First-principles data

h-BN in P6₃/mmc, nitrogen-boron pair (NB–BN), at the measured lattice, charge +1, spin 1/2, about Cs symmetry, nucleus: B with 3 N at 1.44 to 1.54 Å, 1.54 Å from the atom with the most spin; HSE06; CQ(¹¹B): 3.21 MHz; asymmetry parameter of the electric-field-gradient (EFG) tensor: 0.69; local spin population from Voronoi analysis: 0.001 electrons; Ns↑ − Ns↓ in the atom's PAW sphere: -0.003 electrons; spin-up minus spin-down p occupation in the atom's PAW sphere: -0.009 electrons